HSE predicts that AlAs2In2N [No. 156] has a lowest zone-center optical phonon frequency (negative if imaginary) of 40.94 1/cm.

r2SCAN+D3(BJ)-ATM gives As3In6NP2 [No. 156] a formation enthalpy of -0.21 eV atom⁻¹.

HSE predicts that CoNi3 [No. 12] (remark: doubtful: the cell isn't fully relaxed) has a cell volume per atom of 11.4 Å^3/atom.

GGA-PBEsol gives Al3NiRh [No. 63] a longitudinal sound speed in the polycrystalline material of 6.101 km/s, a speed of sound (shear waves, polycrystal) of 2.815 km/s and a θD from elastic constants of 400.1 K.

r2SCAN+SOC gives CGaV2 [No. 194] a cell volume per atom of 11.8 Å^3/atom.

optB88-vdW gives Pt2Si [No. 139] a mean density of states in a window of roughly ±0.2 eV centred on EF of 0.246 states/eV per atom and an average electron speed at the Fermi level of 10.94 10⁵ m/s.

Stillinger-Weber (force field) gives HgS6SeZn6 [No. 160] a cell volume per atom of 20.9 Å^3/atom.

SevenNet-0 (machine-learned potential) predicts that BaCoP2Rh [No. 119] has a cell volume per atom of 19.4 Å^3/atom.